First-principles data

r²SCAN on HSE06 geometries predicts that the complex formed by an aluminum-for-hafnium substitution and a silicon-for-hafnium substitution in HfO2 (hafnium oxide) in Pca21, orthorhombic (charge 0, spin 1/2, about C1 symmetry, nucleus: O with 1 Al at 1.95 Å and 2 Hf at 2.25 to 2.41 Å, with the most spin) (remark: a lower, rearranged state exists; the electron may be partly the host's own) has a ¹⁷O quadrupole coupling constant of -10.6 MHz and a spin density integrated over the atom's Voronoi cell of 0.696 electrons.
r²SCAN on HSE06 geometries gives an oxygen divacancy in theta-Al2O3 (charge +1, spin 1/2, on the O site with 3 Al at a mean 1.83 Å and the O site with 3 Al at a mean 1.79 Å, about C1 symmetry, nucleus: O with 4 Al at 1.84 to 1.99 Å, 4.19 Å from the atom with the most spin) (remark: this charge is never the stable one) a ¹⁷O quadrupole coupling constant of -1.80 MHz and a spin density integrated over the atom's Voronoi cell of 0.030 electrons.